First-principles data

Crystal & Symmetry & System & Method & Remark & Result \\
\hline
ordered MgSb$_{1.5}$As$_{0.5}$ & C2 & - & PBEsol & without LO-TO splitting & top optical phonon 275 cm⁻¹ \\
CaB2HfO6 & R-3c & -2.4% biaxial strain in the (0001) plane & PBE0+SOC & - & calculated smallest direct gap 7.703 eV \\
Zn$_2$Ga$_2$O$_5$ (zinc gallium oxide) & R3m & - & PBEsol & doubtful & static permittivity 13 \\
YPdGa2 & R-3m & - & PBEsol & - & volume 19 Å³ per atom \\
Rb$_2$K$_3$AuO$_2$Te & Pmm2 & - & LDA & doubtful & hole mass (harmonic mean over directions) 1.887 m_e \\
Ti$_2$NbAl$_3$ intermetallic & Cmmm & - & HSEsol+SOC & - & volume 16 Å³ per atom \\
WZrS$_2$Se$_2$ & P3m1 & (0001) biaxial strain, ε = +0.8% & rVV10 & - & lowest optical phonon at the zone centre (negative if imaginary) 19.72 cm⁻¹ \\
Cs$_3$AgF$_4$ (cesium silver fluoride) & Immm & - & PBEsol & - & energy of formation -2.2 eV per atom \\
β-BaZrF$_6$ & - & - & SevenNet-l3i5+D3(BJ) (machine-learned potential) & - & energy of formation -3.9 eV per atom \\
CoPdAgIn intermetallic & Pmmm & under +1.5% shear between [001] and [010] & r²SCAN & - & density of states within about 0.2 eV of the Fermi level 0.383 states/eV per atom; mean Fermi velocity 6.037 10⁵ m/s; spin polarisation near the Fermi level -6.52 %; largest spin moment on one atom 1.925 μB; energy relative to the unstrained cell 0.488 meV/atom; shear stress 0.690 GPa \\
Ru2AuAl3 & Cmmm & - & HSE06 & - & density of states within about 0.2 eV of the Fermi level 0.119 states/eV per atom \\
ordered CdS$_{0.2}$Se$_{0.8}$ & R3m & - & SevenNet-l3i5+D3(BJ) (machine-learned potential) & - & elastic constant C44 10.95 GPa; Poisson's ratio (Hill average) 0.385; longitudinal speed of sound in a polycrystal 3.542 km/s; transverse speed of sound in a polycrystal 1.532 km/s; elastic Debye temperature 169.7 K \\
CsAg2RhF6 & R-3 & +0.8% uniaxial strain along [11-20] & PBEsol & - & static permittivity 7 \\
NbIr2 & I4/mmm & - & r²SCAN & - & density 16.72 g/cm³; mean distance to the nearest neighbour 2.716 Å; lattice constant a 3.353 Å; lattice constant c 8.433 Å; mean distance from the Ir site to its 10 nearest neighbours 2.773 Å \\
Ni$_2$AuIn intermetallic & P4/mmm & lattice fixed to that of Pd$_2$AuIn & r²SCAN & - & lowest optical phonon at the zone centre (negative if imaginary) 56.08 cm⁻¹ \\
YCuTe$_2$ (yttrium copper telluride) & P-3m1 & - & PBEsol & without LO-TO splitting & top optical phonon 189 cm⁻¹ \\